Simulation summary

amine-functionalized monoclinic HfO2(001) bearing 3.8 bridging NH2 and 3.8 bridging OH groups per square nanometer, surface N atom (bonded to 3 H and Hf; donating an H bond to O; 0.9 Å above the adsorbate-free surface's top heavy atom) beside reacted acetylacetone (enol) (split into C5H7O2 (on Hf) and H (on N)), areal coverage of 0.95 per square nanometer
functional: HSE06 ΔSCF on r²SCAN+rVV10 geometries
remark: its lab check passed, but had no case like this; the surface is metastable, as it has a lower form; other products may be lower
core-level N 1s binding energy (from the vacuum level of the adsorbate-free surface, calibrated to one measured line): 405.08 eV